First-principles data

At the DFT-r2SCAN level, ScNi2Si2 (space group #139) shows a bulk modulus of 155 GPa.

According to DFT-PBE, ZnMn2O4F2 (space group #136) has a net magnetic moment of 0.0 μB per atom.

At the DFT-r2SCAN level, RbNa2ScF6 (space group #4) shows a net magnetic moment of 0.0 μB per atom.

According to DFT-PBE, ZrNb2Si6 (space group #21) has a volume of 15 Å³ per atom.

At the DFT-r2SCAN level, Re5BC2 (space group P3m1) shows a computed band gap of 0.0 eV.

According to r2SCAN+rVV10, LiCuO (space group #138) has a density of 4.86 g/cm³, an energy above competing phases of 53 meV/atom and a cohesive energy of 4.13 eV/atom.

At the r2SCAN+U level, columbite manganese niobate shows a computed band gap of 2.7 eV.

At the DFT-PBE level, YTi2Si2 (space group #139) shows a volume of 18 Å³ per atom.